At the PET-MAD-S 1.6+D3(BJ) (machine-learned potential) level, Bi2Sb2SeTe5 (space group C2/m) shows a ΔH_f of -0.26 eV atom⁻¹. According to rev-vdW-DF2, GeSb2Se4 (space group R3m) has an a-axis lattice constant of 4.023 Å and a c lattice constant of 38.92 Å. At the PBEsol level, the (010) surface of ZrPtGe2 (space group Pmn21) (12.5 Å film) shows an E_vac − E_F of 3.86 eV. According to PBEsol, Hf2ZrCN2 (space group I4mm) has a density of states N(E) averaged over approximately E_F ± 0.2 eV of 0.249 states/eV per atom, a Voigt–Reuss–Hill shear modulus of 188.8 GPa, a VRH Young's modulus of 459.8 GPa, a single-crystal elastic constant C11 of 515.8 GPa, a single-crystal elastic constant C12 of 195.7 GPa and a single-crystal elastic constant C13 of 112.4 GPa.